Simulation summary

formula  space group  case  theory  remark  result
GeH8  I-4m2  at 1 GPa  DFT-LDA  -  volume 8.1 Å³/atom
V<sub>3</sub>Ru<sub>4</sub>Zn  R-3m  -  PET-OMat-S (machine-learned potential)  -  formation energy -0.29 eV/atom
CrAu2  Pnma  -  r2SCAN meta-GGA  not the ground state  magnetic moment 1.40 μB/atom
ScHfNO2  I212121  +2% biaxial strain in the (001) plane, other dimensions held  sX-LDA  -  calculated band gap 3.11 eV
Hf<sub>3</sub>Zr<sub>2</sub>VN<sub>6</sub>  P3m1  (0001) in-plane biaxial strain of +1%  DFT (PBEsol)  -  volume 11.2 Å³/atom
Pd<sub>4</sub>Ni<sub>3</sub>Sn<sub>2</sub>  C2/m  -  HISS  -  density of states within about 0.2 eV of the Fermi level 0.409 states/eV per atom
silicon diphosphide  Pa-3  keeping the GeP<sub>2</sub> lattice  PBEsol+SOC  -  density of states within about 0.4 eV of the Fermi level 0.171 states/eV per atom
Bi<sub>3</sub>Se<sub>4</sub>  R-3m  (0001) in-plane biaxial strain of -3%  DFT-LDA  doubtful  energy relative to the unstrained cell 10.38 meV/atom